DFT results

Compound; System; Method; Remark; Result
amorphous In-Zn-O with In:Zn = 5:1; "O atom (bonded to 4 In; 2.77 Å from the defect) at an O vacancy (charge +2; the missing O was bonded to 3 In and 1 Zn; nearest metals In at 2.2 Å, In at 2.3 Å, Zn at 2.7 Å, In at 2.7 Å and In at 3.4 Å)"; r²SCAN; "such values missed their lab check; a learned potential made the glass"; "¹⁷O quadrupolar coupling constant C_Q -2.85 MHz; quadrupole asymmetry parameter η 0.56"
amorphous Ga-Zn-O with Ga:Zn = 1:5; "O atom (bonded to 3 Zn; 3.91 Å from the defect) at an O vacancy holding one H (charge -1; as H on metal; the missing O was bonded to 1 Ga and 2 Zn; nearest metals Ga at 1.5 Å, Zn at 1.5 Å, Zn at 1.9 Å, Zn at 3.1 Å and Zn at 3.2 Å)"; LAK on r²SCAN geometries; "such values missed their lab check; a learned potential made the glass; it may ionize in a larger cell; metals trap two of the electrons, and in HSE06 such forms are almost never as stable as charge +1"; ¹⁷O quadrupolar coupling constant C_Q 4.31 MHz
amorphous In-Ga-O with In:Ga = 1:1; "O atom (neighbours Ga at 1.88 Å (which has 4 O), In at 2.04 Å (4 O), In at 2.18 Å (5 O); 2.31 Å from the defect) at an O vacancy holding one H (charge +1; as H on metal; the missing O was bonded to 3 In and 1 Ga; nearest metals In at 2.0 Å, In at 2.1 Å, Ga at 2.4 Å, In at 2.6 Å and In at 3.8 Å)"; HSE06 on r²SCAN geometries; "such values missed their lab check; a learned potential made the glass"; "¹⁷O quadrupolar coupling constant C_Q 6.65 MHz; quadrupole asymmetry parameter η 0.11"
a-InGaZnO (In:Ga:Zn = 10:1:1); "O atom (bonded to 4 In; 2.60 Å from the defect) at interstitial H (charge +1; as a hydroxyl; nearest metals Ga at 2.4 Å, In at 2.6 Å, In at 2.8 Å, In at 2.9 Å and Zn at 3.2 Å)"; HSE06 on r²SCAN geometries; "such values missed their lab check; a learned potential made the glass; includes a lasting rearrangement of the glass"; ¹⁷O quadrupolar coupling constant C_Q -1.43 MHz
a-InGaZnO (In:Ga:Zn = 3:2:1); "O atom (bonded to 3 In and 1 Ga; 2.73 Å from the defect) at an O vacancy holding two H (charge 0; as two H on metals; the missing O was bonded to 2 In and 1 Ga; nearest metals Ga at 2.0 Å, In at 2.0 Å, In at 2.2 Å, Ga at 3.2 Å and Ga at 3.4 Å)"; r²SCAN; "such values missed their lab check; a learned potential made the glass"; "¹⁷O quadrupolar coupling constant C_Q 2.65 MHz; quadrupole asymmetry parameter η 0.64"
amorphous In-Ga oxide (In:Ga = 1:2); "O atom (bonded to 1 In and 3 Ga; to 1 In and 2 Ga without the defect; 2.99 Å from the defect) at an O vacancy holding two H (charge 0; as two H on metals; the missing O was bonded to 3 Ga; nearest metals Ga at 1.9 Å, Ga at 2.3 Å, Ga at 2.4 Å, Ga at 2.9 Å and Ga at 3.0 Å)"; r²SCAN; "such values missed their lab check; a learned potential made the glass"; "¹⁷O quadrupolar coupling constant C_Q 3.44 MHz; quadrupole asymmetry parameter η 0.21"
a-InGaZnO (In:Ga:Zn = 2:1:3); "O atom (bonded to 1 In, 2 Ga and 1 Zn; 2.96 Å from the defect) at an O vacancy holding one H (charge -1; as H on metal; the missing O was bonded to 3 In; nearest metals In at 2.1 Å, In at 2.6 Å, In at 2.6 Å, Ga at 2.6 Å and Ga at 3.1 Å)"; r²SCAN; "such values missed their lab check; a learned potential made the glass; the structure isn't a minimum in HSE06; it may ionize in a larger cell; metals trap two of the electrons, and in HSE06 such forms are almost never as stable as charge +1"; "¹⁷O quadrupolar coupling constant C_Q -2.29 MHz; quadrupole asymmetry parameter η 0.32"
amorphous Ga-Zn-O with Ga:Zn = 5:1; O atom (bonded to 3 Ga at 1.83 to 1.90 Å), defect-free, quenched sample 8; r²SCAN; "such values missed their lab check; a learned potential made the glass"; "¹⁷O quadrupolar coupling constant C_Q 4.34 MHz; quadrupole asymmetry parameter η 0.55"